DFT results

Within DFT-r2SCAN, MgTiF6 (R-3) is found to have a K_0 of 17 GPa.

Within r²SCAN+rVV10, CaZnSbH (P4/nmm) is found to have a K_0 of 48 GPa.

Al8Na7KSi8O32 (P1, triclinic) was studied in DFT-r2SCAN, where its K_0 equals 45 GPa.

AcSb (Fm-3m) was studied in DFT-r2SCAN, where its K_0 equals 51 GPa.

Within DFT-r2SCAN, MoMnPt6 (P4/mmm) is found to have a K_0 of 251 GPa.

Within DFT-r2SCAN, SnAlV4 (P4/mmm, tetragonal) is found to have a K_0 of 109 GPa.

Within r²SCAN+U+rVV10, VPtO4 (Cmmm, orthorhombic) is found to have a K_0 of 271 GPa.

Au3K3Sb2 (R-3m, rhombohedral) was studied in DFT-PBEsol, where its K_0 equals 23 GPa.

Ni2MgO3 (Immm, orthorhombic) was studied in DFT-r2SCAN, where its K_0 equals 199 GPa.

Within DFT-r2SCAN, AlYTeO6 (P-31c, trigonal) is found to have a K_0 of 166 GPa.

Within r²SCAN+rVV10, In2GeSb2 (C2/m, monoclinic) is found to have a K_0 of 32 GPa.

Within DFT-r2SCAN, MnSnO3 (R3c) is found to have a K_0 of 183 GPa. Experimentally, MnSnO3 (perovskite, Pnma) has a bulk modulus of 196 GPa (powder, isothermal, high-pressure phase, extrapolated to zero pressure, K' assumed 4, diamond anvil cell XRD).

Within DFT-r2SCAN, perovskite gadolinium scandate is found to have a K_0 of 177 GPa.

Within DFT-r2SCAN, IrPr2Si3 (P6/mmm, hexagonal) is found to have a K_0 of 108 GPa.

Mn3Hf (P3m1, trigonal) was studied in DFT-r2SCAN, where its K_0 equals 83 GPa.

Within DFT-r2SCAN, Fe6LiGe4 (R-3m, rhombohedral) is found to have a K_0 of 125 GPa.